DFT results

* Bi1 O8 P2 Y1 (I-4m2), at 300 K: DFT-r2SCAN frequency below which heat is carried in 100 nm grains (50%) 76 cm-1, frequency below which heat is carried in 100 nm grains (90%) 274 cm-1
* La4 O4 S1 Se2 (Amm2), at 600 K: DFT-r2SCAN frequency below which heat is carried in 100 nm grains (50%) 74 cm-1, frequency below which heat is carried in 100 nm grains (90%) 345 cm-1
* Cu3 Mg2 O6 Sb1 (R-3c), at 600 K: DFT-r2SCAN frequency below which heat is carried in 100 nm grains (50%) 115 cm-1, frequency below which heat is carried in 100 nm grains (90%) 299 cm-1
* Hf1 O6 Sr1 Te1 (P-31c), at 600 K: DFT-r2SCAN frequency below which heat is carried in 100 nm grains (50%) 63 cm-1, frequency below which heat is carried in 100 nm grains (90%) 176 cm-1
* Nd1 P1 S1 (Pnma), at 300 K: DFT-r2SCAN frequency below which heat is carried in 100 nm grains (50%) 76 cm-1, frequency below which heat is carried in 100 nm grains (90%) 156 cm-1
* O6 Rh1 Sb1 Sn1 (P4_2nm), at 600 K: DFT-r2SCAN frequency below which heat is carried in 100 nm grains (50%) 115 cm-1, frequency below which heat is carried in 100 nm grains (90%) 253 cm-1
* F2 Ga2 Ge1 O4 (Pnma), at 300 K: DFT-r2SCAN frequency below which heat is carried in 100 nm grains (50%) 84 cm-1, frequency below which heat is carried in 100 nm grains (90%) 226 cm-1
* Na3Li3Fe2F12 fluoride garnet, at 300 K: r²SCAN+U frequency below which heat is carried in 100 nm grains (50%) 47 cm-1, frequency below which heat is carried in 100 nm grains (90%) 394 cm-1
* Al1 Cu1 Ge1 Te4 (I-4), at 300 K: r²SCAN+rVV10 frequency below which heat is carried in 100 nm grains (50%) 43 cm-1, frequency below which heat is carried in 100 nm grains (90%) 74 cm-1
* K2Si4O9 (P63/m), at 300 K: DFT-r2SCAN frequency below which heat is carried in 100 nm grains (50%) 102 cm-1, frequency below which heat is carried in 100 nm grains (90%) 413 cm-1
* Ba2 Ga1 O5 Sc1 (Imma), at 300 K: DFT-r2SCAN frequency below which heat is carried in 100 nm grains (50%) 71 cm-1, frequency below which heat is carried in 100 nm grains (90%) 342 cm-1
* CaCrP2O7 (P-1), at 600 K: r²SCAN+U frequency below which heat is carried in 100 nm grains (50%) 83 cm-1, frequency below which heat is carried in 100 nm grains (90%) 296 cm-1
* Mg1 O4 S1 (Pnma), at 600 K: DFT-r2SCAN frequency below which heat is carried in 100 nm grains (50%) 80 cm-1, frequency below which heat is carried in 100 nm grains (90%) 240 cm-1
* Al1 Ca3 P3 (Pnma), at 300 K: DFT-r2SCAN frequency below which heat is carried in 100 nm grains (50%) 91 cm-1, frequency below which heat is carried in 100 nm grains (90%) 209 cm-1
* Ca2 Sb1 (I4/mmm), at 300 K: r²SCAN+rVV10 frequency below which heat is carried in 100 nm grains (50%) 76 cm-1, frequency below which heat is carried in 100 nm grains (90%) 182 cm-1
* In3 Se3 Te1 (R-3), at 300 K: r²SCAN+rVV10 frequency below which heat is carried in 100 nm grains (50%) 31 cm-1, frequency below which heat is carried in 100 nm grains (90%) 72 cm-1
* RbLaW2O8 (C2/m), at 600 K: DFT-r2SCAN frequency below which heat is carried in 100 nm grains (50%) 49 cm-1, frequency below which heat is carried in 100 nm grains (90%) 437 cm-1
* MgSiO3 post-perovskite (Cmcm), at 600 K: DFT-r2SCAN frequency below which heat is carried in 100 nm grains (50%) 280 cm-1, frequency below which heat is carried in 100 nm grains (90%) 594 cm-1
* Al3 Cu1 Se5 (P1), at 300 K: DFT-r2SCAN frequency below which heat is carried in 100 nm grains (50%) 45 cm-1, frequency below which heat is carried in 100 nm grains (90%) 108 cm-1
* rutile-type VF2, at 300 K: r²SCAN+U frequency below which heat is carried in 100 nm grains (50%) 118 cm-1, frequency below which heat is carried in 100 nm grains (90%) 228 cm-1
* Ge1 Mn1 O4 (Cmmm), at 600 K: r²SCAN+U frequency below which heat is carried in 100 nm grains (50%) 176 cm-1, frequency below which heat is carried in 100 nm grains (90%) 387 cm-1
* Be2SeS (P-4m2), at 600 K: DFT-r2SCAN frequency below which heat is carried in 100 nm grains (50%) 135 cm-1, frequency below which heat is carried in 100 nm grains (90%) 244 cm-1
* Co1 La1 O6 Se1 (P312), at 600 K: r²SCAN+U frequency below which heat is carried in 100 nm grains (50%) 97 cm-1, frequency below which heat is carried in 100 nm grains (90%) 363 cm-1
* Ag1 Al1 S1 Se1 (Cc), at 300 K: DFT-r2SCAN frequency below which heat is carried in 100 nm grains (50%) 42 cm-1, frequency below which heat is carried in 100 nm grains (90%) 347 cm-1
* S3 Y2 (Pnma), at 300 K: DFT-r2SCAN frequency below which heat is carried in 100 nm grains (50%) 81 cm-1, frequency below which heat is carried in 100 nm grains (90%) 168 cm-1
* ZnMoO4 (P2/c), at 300 K: DFT-r2SCAN frequency below which heat is carried in 100 nm grains (50%) 100 cm-1, frequency below which heat is carried in 100 nm grains (90%) 374 cm-1
* Be1 S2 Zn1 (Cm), at 300 K: DFT-r2SCAN frequency below which heat is carried in 100 nm grains (50%) 84 cm-1, frequency below which heat is carried in 100 nm grains (90%) 213 cm-1
* Mg1 Mn1 Mo2 N4 (P2/c), at 600 K: DFT-r2SCAN frequency below which heat is carried in 100 nm grains (50%) 203 cm-1, frequency below which heat is carried in 100 nm grains (90%) 325 cm-1
* Ag1 B1 Se2 (P-1), at 300 K: r²SCAN+rVV10 frequency below which heat is carried in 100 nm grains (50%) 25 cm-1, frequency below which heat is carried in 100 nm grains (90%) 90 cm-1
* ThTa2O7 (C2/m), at 300 K: DFT-r2SCAN frequency below which heat is carried in 100 nm grains (50%) 93 cm-1, frequency below which heat is carried in 100 nm grains (90%) 428 cm-1
* Li3AlN2 (Ia-3), at 300 K: DFT-r2SCAN frequency below which heat is carried in 100 nm grains (50%) 145 cm-1, frequency below which heat is carried in 100 nm grains (90%) 361 cm-1
* ZrCoBi (F-43m), at 300 K: DFT-r2SCAN frequency below which heat is carried in 100 nm grains (50%) 83 cm-1, frequency below which heat is carried in 100 nm grains (90%) 177 cm-1